Formula	Theory	Remark	log₁₀ k_ub (s⁻¹), upper bound at T = 300 °C and p(N2) = 100 Pa
gas-phase reaction Zn(C2H5)2 → Zn(C2H5) + C2H5	a collision-limit estimate on PBE0-D3(BJ) with Lindemann falloff	not checked against measurements	-4.3
the gas-phase reaction IrO3 → IrO2 + O	a collision-limit estimate on CCSD(T)//PBE0-D3(BJ) with Lindemann falloff	not checked against measurements; the program warned about an electronic state	-24.2
gas-phase reaction CH2CCHNH2 → CHCCHNH2 + H	a collision-limit estimate on PBE0-D3(BJ) with Lindemann falloff	not checked against measurements	-14.5
gas-phase reaction CH2CCHCHCHCCH → CH2CCCHCHCCH + H	a collision-limit estimate on CCSD(T)//PBE0-D3(BJ) with Lindemann falloff	not checked against measurements	-15.9